Computed values

Formula  Space group  System  Method  Remark  Result
2H-NbSe₂  -  I on the Se site, 1 in every 16 substituted  GFN1-xTB (tight binding)  doubtful: the cells may differ in a second way, such as a distortion that only some of them made, so their differences needn't come from the stated change  DOS near EF (about ±0.4 eV) 1.004 states/eV per atom
RuO₃  P6₃22, hexagonal  -  r2SCAN+rVV10  -  DOS near EF (about ±0.4 eV) 0.433 states/eV per atom
PtAuBi₆  C2/m, monoclinic  neutral vacant Au site, 32-atom supercell  HSE  -  DOS near EF (about ±0.4 eV) 0.421 states/eV per atom
Ba3Mg2Cd2Au4  Imm2  -  GGA-PBEsol  -  DOS near EF (about ±0.4 eV) 0.534 states/eV per atom; energy of mixing ΔE_mix (reference states: Ba₃Mg₄Au₄ and Ba₃Cd₄Au₄, both in space group Immm) -6.645 meV/atom
Y₃Ir₂Pd  C2/m, monoclinic  Ni on the Pd site, 1 in every 4 substituted  optB88-vdW  -  DOS near EF (about ±0.4 eV) 0.473 states/eV per atom
Zr2ZnN  Cmcm  -  HSE  -  DOS near EF (about ±0.4 eV) 0.349 states/eV per atom
NbS  P3̄m1, trigonal  Cd on the Nb site, 1 in every 18 substituted  GFN1-xTB (tight binding)  doubtful: it relaxed to a cell whose proportions differ from the given one's by over 8%  DOS near EF (about ±0.4 eV) 1.486 states/eV per atom
Ag3Cu2Al3  P3m1  -  AM05  -  DOS near EF (about ±0.4 eV) 0.309 states/eV per atom
MgYPd  P6̄2m, hexagonal  Mn on the Mg site, 1 in every 9 substituted  HSEsol  -  DOS near EF (about ±0.4 eV) 0.625 states/eV per atom; spin polarization ratio near the Fermi energy -1.24 %; total magnetic moment per cell 4.812 Bohr magnetons; maximum local spin moment 4.519 Bohr magnetons
Ba6PtSb2  P31m  Pb substituting for Sb, 1 in 6  r²SCAN  -  DOS near EF (about ±0.4 eV) 0.840 states/eV per atom
W₆Fe₇  R3̄m, rhombohedral  -  PBEsol+SOC  doubtful  DOS near EF (about ±0.4 eV) 1.149 states/eV per atom; maximum local spin moment 0.886 Bohr magnetons; maximum absolute m_orb over all atomic sites 0.131 Bohr magnetons
Ag₅Cu₃  Pmm2, orthorhombic  In on the Ag site (next to 7 Ag and 6 Cu), 1 in every 20 substituted  HSE  -  DOS near EF (about ±0.4 eV) 0.248 states/eV per atom